Calculations on CoCp(CO)2 adsorbed on amorphous Si3N4 with 4.3 NH2 and 4.3 NH per nm² (coverage 0.86 per nm², intact) with r²SCAN+rVV10 (remark: one small patch, and a learned potential made the glass; the surface is metastable, as it has a lower form) yield a minimum non-bonding separation of adsorbate O from surface H of 2.37 Å, a largest Co-C bond length change upon adsorption of 0.043 Å and a largest-magnitude change in C-C bond length on adsorption (signed) of 0.027 Å.